Q: What does DFT-PBEsol give for interstitial N in β-Ga2O3 (C2/m) (neutral, 1 unpaired electron)?
A: The minimum principal value of the onsite force-constant tensor Φii of the nitrogen atom is 4.4 eV/Å², the N self-force constant in the principal direction of intermediate stiffness is 28.8 eV/Å² and the on-site spring constant k_max of nitrogen in the direction of greatest stiffness is 45.7 eV/Å².